{"compound": "Sn3TeSeS4", "system": "sheet", "method": "DFT-LDA", "energy of mixing from Sn3Se2S4 and Sn3Te2S4 as such sheets [meV/atom]": 3.788}